## hydroxyl-covered monoclinic HfO₂(-111) with OH densities of 2.3 nm⁻² (terminal) and 2.3 nm⁻² (bridging), C atom (bonded to H, 2 C and Ru; one of 5 alike) of intact adsorbed RuCpEt(CO)2, 0.76 nm⁻² coverage
PBEsol ΔSCF on r2SCAN+rVV10 geometries results
remark: not checked against measurements
core-level C 1s binding-energy shift (relative to C bonded to H, 2 C and Ru in gaseous RuCpEt(CO)2): -0.33 eV

## orthorhombic platinum silicide [#62], MnP-type phase, cell edges b < a < c, stretched along [001] with zero transverse and shear stresses
DFT (r2SCAN) results
remark: in r2SCAN the structure is unstable, or nearly so, even before it's strained
transverse strain (perpendicular to the load and to [100], at 12.5% tensile strain): -4.4 %
transverse strain (perpendicular to the load and to [100], at 13.1% tensile strain): -4.5 %

## aqueous conversion of [Ru(C2H7NO)2(H2O)2]²⁺ (octahedral, singlet, ligand bound by 2 alcohol OH and 2 amine N, protonated at coordinated alcohol O ×2) to [Ru(C2H7NO)2(H2O)3]²⁺ (octahedral, singlet, ligand bound by 1 alcohol OH and 2 amine N, protonated at alcohol O and coordinated alcohol O), balanced by liquid water; ligand, in any protonation state: ethanolamine
LC-ωPBE-D3(BJ)/SMD//B3LYP-D4 with no outer waters results
remark: not checked against measurements
standard Gibbs energy change at 25 °C: 18.2 kJ/mol

## held-flat layered hexagonal Al₀.₇₅Sc₀.₂₅N with 6.25% O substituting on the anion sublattice and 2.08% charge-compensating vacancies on the cation sublattice, film constrained in plane to the (0001) net of the wurtzite phase, equibiaxial strain +2%, alloy modeled by one Al₃₅Sc₁₂N₄₅O₃ SQS
DFT (r2SCAN) results
remark: not checked against measurements
lattice constant a: 3.289 Å
lattice constant c: 4.383 Å

## In-Zn-O in the amorphous phase (In:Zn at. ratio 1:2), O atom (bonded to 3 In and 1 Zn; 3.78 Å from the defect) at an O vacancy (charge +2; the missing O was bonded to 2 In and 2 Zn; nearest metals Zn at 2.2 Å, In at 2.5 Å, In at 2.6 Å, Zn at 2.7 Å and Zn at 3.1 Å)
LAK on r2SCAN geometries results
remark: such values missed their lab check; a learned potential made the glass
quadrupole coupling C_Q of ¹⁷O: -1.49 MHz

## bare Ir(111) surface, reaction WCl4* → WCl3* + Cl* (further dissociation; following WCl5 → WCl4* + Cl*; the grafted W is bonded to four Ir of the surface), lateral cell area of 1.02 nm²
r2SCAN+rVV10 results
zero-point correction to the reaction energy: 0.00 eV

## F transfer from adsorbed CH₃F to the Mo/Si-terminated tetragonal MoSi₂(110) surface to give CH₃* and F*
harmonic transition-state theory on optB88-vdW//rev-vdW-DF2 results
remark: the same calculation in rev-vdW-DF2 missed its lab check on barriers
log10 of the forward rate constant in s⁻¹ (200 °C): 5.6
log10 of the forward rate constant in s⁻¹ (300 °C): 7.0
log10 of the forward rate constant in s⁻¹ (400 °C): 8.0
log10 of the backward rate constant in s⁻¹ (300 °C, per site at unit coverages): -4.3
log10 of the reaction probability per collision from the gas (300 °C): -4.3

## gaseous WCl5(NiPr2), name: pentachloro(diisopropylamido)tungsten
G0W0@ωB97X-D3(BJ)//ωB97X-D3(BJ) results
remark: not checked against measurements
binding energy of occupied level 1 (counted from the highest, with levels of like energy grouped): 9.8 eV
binding energy of occupied level 2 (counted from the highest, with levels of like energy grouped): 10.3 eV
binding energy of occupied level 3 (counted from the highest, with levels of like energy grouped): 10.6 eV
binding energy of occupied level 4 (counted from the highest, with levels of like energy grouped): 11.0 eV
binding energy of occupied level 5 (counted from the highest, with levels of like energy grouped): 11.2 eV
binding energy of occupied level 6 (counted from the highest, with levels of like energy grouped): 11.9 eV

## amorphous Ga-Zn oxide (Ga:Zn = 2:1), O atom (bonded to 2 Ga and 1 Zn; 3.83 Å from the defect) at interstitial H (charge -1; as H on metal; nearest metals Ga at 1.6 Å, Zn at 1.8 Å, Ga at 2.9 Å, Ga at 3.2 Å and Zn at 3.2 Å)
DFT (r2SCAN) results
remark: such values missed their lab check; a learned potential made the glass; usually not the lowest form at this charge
quadrupole coupling C_Q of ¹⁷O: -4.83 MHz
field-gradient asymmetry η: 0.53

## regular Si-O bond near the interface of an amorphous SiO₂ film on β-Ga₂O₃(-201), 1.7 Å into the amorphous SiO2 from interface 1, total charge 0, reaction: Si-O + HF → Si-F + H-O
hybrid DFT (HSE06) results
remark: one path at one site in one model; the bonds that change differ from those named; an end point may not be fully relaxed; the reactants have a lower arrangement; not checked against measurements
energy of the initial state relative to the neutral site alone and HF in the gas: 0.11 eV

## m-ZrO₂(-111) fluorinated to 18.0 F atoms/nm², recoil ejection of F from the surface, outermost F atom held by 1 F-Zr bond to the surface, recoil direction 25° from the outward normal with random open azimuth, 1.33 nm² cell, 0 K
DFT (r2SCAN) results
remark: not checked against measurements
frozen-atom removal energy (to take neutral F far away with every atom frozen): 6.61 eV

## alpha-aluminium oxide, (Hf(Al) + V(O)) complex, charge -2, spin 1/2, about C1 symmetry, nucleus: Al with 5 O at 1.85 to 2.13 Å, 2.59 Å from the atom with the most spin
PBEsol on HSE06 geometries results
quadrupole coupling eQVzz/h of ²⁷Al: -15.2 MHz
net spin on the atom (in its Voronoi cell): 0.064 electrons